Computed values

crystal & space group & case & functional & result & experiment \\
\hline
trigonal Sr$_{2}$CdH$_{6}$ & No. 164 & constrained to the Sr$_{2}$MgH$_{6}$ lattice & mBEEF & mean electron mass 0.37 electron masses & - \\
tetragonal Ti$_{5}$Mo$_{3}$ & No. 123 & -0.75% strain applied along the [001] axis & HSE06 & theoretical band gap 0.00 eV & unstrained Ti0.625Mo0.375 (alloy, bcc, Im-3m): band gap 0 eV (a metal, no gap) \\